Simulation summary

Crystal & System & Functional & Nearest surface Cu distance from adsorbate Al [Å] & Minimum Al-Al bond length between adsorbate and surface [Å] & Nearest surface Al distance from adsorbate O [Å] & Internal Al-C bond length of the adsorbate [Å] & Maximum C-C bond length within the adsorbate [Å] & Internal Al-O bond length of the adsorbate [Å] \\
\hline
Al(dmap)(CH3) adsorbed on Al/Cu-terminated θ-CuAl2(101) & dmap: 1-dimethylamino-2-propoxide & rev-vdW-DF2 & 2.37 & 2.89 & 1.88 & 1.98 & 1.54 & 1.90 \\